DFT results

formula & system & method & remark & energy of the transition state relative to the gas-phase reactant [eV] \\
\hline
BH₃(ads) → BH₂(ads) + H(ads) on Mo(321) at a F precoverage of 10.8 nm⁻² & surface cell area 1.11 nm² & rev-vdW-DF2 & this method missed its lab check on clean surfaces' barriers; any barrier to entering the layer is left out & -1.43 \\